First-principles data

Compound, Symmetry, Functional, Theoretical band gap [eV]
Tl2Se, P31m, HSE06+D3, 1.1
ScAs5O14, Pnma, HSE, 4.7
YPd4As2, P4_2/mnm, r²SCAN, 0.0
PtTeIBr, P2_1/m, rev-vdW-DF2, 0.0
RbNTeO3F4, P-1, HSE, 5.6
Ba2SnTe3, Pnma, HSE, 1.3
AuSb, P6_3/mmc, r2SCAN+rVV10, 0.0
AgCd2AlSe4, I-42m, TASK, 2.2